Simulation summary

| compound | case | functional | remark | ETS relative to the separated reactants [eV] | activation barrier relative to the adsorbed state [eV] |
|---|---|---|---|---|---|
| a-SiO2 slab with 4.1 surface OH per nm² | reaction [C4H7O2]* + Hf(NMe2)4 → NMe2* + [C4H7O2]Hf(NMe2)3 (Hf(NMe2)4 = tetrakis(dimethylamido)hafnium) at a full inhibitor layer of butanoic acid (bound by nPrCOOH + OH* → C4H7O2* + H2O; 3.4 per nm²), A = 1.45 nm² per cell | r²SCAN+rVV10 | not checked against measurements; an unconfirmed saddle; one patch of a glass that a learned potential made; the slab has a lower form | 0.60 | 1.44 |